First-principles data

HSE06 on r2SCAN geometries run on non-crystalline In–Ga–Zn oxide with [In]:[Ga]:[Zn] = 3:2:1, O atom (bonded to 2 In and 1 Ga; 3.49 Å from the defect) at interstitial H (charge +1; as a hydroxyl; nearest metals Ga at 2.5 Å, In at 2.6 Å, In at 2.7 Å, In at 2.8 Å and In at 2.8 Å) (remark: such values missed their lab check; a learned potential made the glass) finished: quadrupole coupling C_Q of ¹⁷O = 4.96 MHz
LAK on r2SCAN geometries run on amorphous InZnO_x (In/Zn = 1/2), O atom (bonded to 2 In and 2 Zn; 2.86 Å from the defect) at an O vacancy holding two H (charge +2; as one H on metal and a hydroxyl; the missing O was bonded to 2 In and 2 Zn; nearest metals Zn at 1.9 Å, In at 2.4 Å, Zn at 2.7 Å, In at 2.7 Å and Zn at 3.1 Å) (remark: such values missed their lab check; a learned potential made the glass) finished: quadrupole coupling C_Q of ¹⁷O = 3.09 MHz
r²SCAN run on amorphous GaZnO_x (Ga/Zn = 1/1), O atom (bonded to 2 Ga and 1 Zn; 2.78 Å from the defect) at an O vacancy (charge +2; the missing O was bonded to 2 Ga and 1 Zn; nearest metals Zn at 1.6 Å, Ga at 2.2 Å, Ga at 2.6 Å, Zn at 3.2 Å and Ga at 3.3 Å) (remark: such values missed their lab check; a learned potential made the glass; includes a lasting rearrangement of the glass) finished: quadrupole coupling C_Q of ¹⁷O = 4.53 MHz, field-gradient asymmetry η = 0.68
LAK on r2SCAN geometries run on non-crystalline In–Ga–Zn oxide with [In]:[Ga]:[Zn] = 1:4:1, O atom (bonded to 2 In, 1 Ga and 1 Zn at 1.91 to 2.24 Å), melt-quench model no. 7, without defects (remark: such values missed their lab check; a learned potential made the glass) finished: quadrupole coupling C_Q of ¹⁷O = -2.34 MHz